V3Co7 (space group C2/m, #12) was studied in r²SCAN, where its average volume per atom equals 10.7 Å³ per atom.

RhPt3 (space group P4/mmm, #123) was studied in TASK, where its density of states within about 0.2 eV of the Fermi energy equals 1.730 states/eV per atom and its avg. Fermi velocity v_F equals 3.484 10⁵ m/s.

Sn3Si3Ge8 (space group Cm, #8) was studied in r²SCAN, where its calculated density equals 4.950 g cm⁻³, its mean nearest-neighbor separation equals 2.455 angstrom, its cell length a equals 13.64 angstrom, its b-axis lattice constant equals 4.102 angstrom, its cell parameter along the c axis equals 12.31 angstrom and its conventional-cell β equals 95.64 °.

Cd replacing Cu in Rb2Cu2TiS4 (space group P42/mcm, #132) (1 out of 8) was studied in r²SCAN, where its substitution energy E_sub equals 1.20 eV.

Within HSE12s, a neutral Ga vacancy in BaGa2Ge2 (space group Cmcm) (30-atom cell) is found to have a density of states within about 0.4 eV of the Fermi energy of 0.216 states/eV per atom.

S replacing Br in KHBr2 (space group I4/mcm, #140) (1 out of 16) was studied in TASK, where its calculated widest gap in the density of states around E_F equals 5.818 eV and its calculated HOMO-LUMO gap equals 0.800 eV.

The (10-10) surface plane of Ba2NF (space group R-3m, #166) (10.2-Å-thick slab) was studied in LDA, where its electron affinity equals 0.60 eV.

Within HSE06, the (11-20) surface of Hf2NiCu3Ga2 (space group P3m1) (4.1 Å film) (remark: doubtful: it includes the strain energy of another functional's geometry) is found to have a γ_surf of 1.72 J/m^2.